* rhodium thermal ALD on Rh(211), metal precursor [RhCl(PF3)2]2, co-reactant N2H4, doses: 10 Pa for 2 s then 100 Pa for 10 s, with 5 s purges: a mean-field microkinetic model on r2SCAN+rVV10//rev-vdW-DF2 (worse than guessing on published processes) (remark: this model missed its lab check; every site acts as a step edge in the model; the slab's lower magnetic state isn't used; self-limited growth) net Rh growth per cycle (200 °C) 3.6 atoms/nm², net Rh growth per cycle (300 °C) 5.1 atoms/nm², net Rh growth per cycle (400 °C) 7.4 atoms/nm²